First-principles data

crystal  symmetry  system  theory  density of states within about 0.4 eV of the Fermi level [states/eV per atom]  spin polarisation near the Fermi level [%]  net spin moment of the cell [μB]  largest spin moment on one atom [μB]
Fe4PtNi3  P4/mmm  Pd_Ni defect (site 1 of 3), 1 in 12  DFT (PBEsol)  0.826  -26.18  51.52  2.727